Calculated properties

HSE06 hybrid DFT predicts that rhombohedral AgInSe₂ (silver indium selenide) (space group R3̄m) has an average DOS within approximately ±0.4 eV of the Fermi level of 0.173 states/eV per atom.

HSE06 hybrid DFT predicts that tetragonal Mo₂RuCu intermetallic (space group P4mm) has an average DOS within approximately ±0.4 eV of the Fermi level of 0.664 states/eV per atom.

PET-OMAD-S (machine-learned potential) gives Pd6BC (space group P312) a volume of 13 Å3/atom.

r2SCAN meta-GGA gives a neutral As_In center (site 2 of 4) in rhombohedral ordered InAs₀.₈₇₅Sb₀.₁₂₅ (space group R3) (cell size N_atoms = 32) an average outward breathing displacement of the defect's nearest neighbours of -0.104 Å and a largest displacement magnitude among host-lattice atoms of 0.407 Å.

DFT (PBEsol) gives Ba substituting for K (6-fold site) in K2NaBP2 (space group C2/m) (1 in 12) a total spin moment per cell of 1 μB and a maximum spin magnetic moment on a single atom of 0.074 μB.

r2SCAN+D3(BJ)-ATM predicts that a neutral Hᵢ center in hexagonal Hf₂Zr₃Sb₃ (hafnium zirconium antimonide) (space group P6₃/mcm) (32-atom cell, μi = μi(pure element)) has an E_form of -0.9 eV.

DFT (PBEsol) gives a (0001) slab of hexagonal VSn₂ intermetallic (space group P6₂22) (12.1 Å thick) (remark: doubtful) a mean NN distance of 2.797 Å, a separation of the film's two opposite outermost atomic planes of 10.10 Å and a minimum atomic pair distance r_min of 2.721 Å.

r2SCAN meta-GGA gives a S_O center in hexagonal LaYO₃ (lanthanum yttrium oxide) (space group P6/mmm) (substitution level 1/18) a calculated largest Eg near the Fermi energy of 2.239 eV and a calculated energy of the lowest unoccupied state relative to the highest occupied state of 2.239 eV.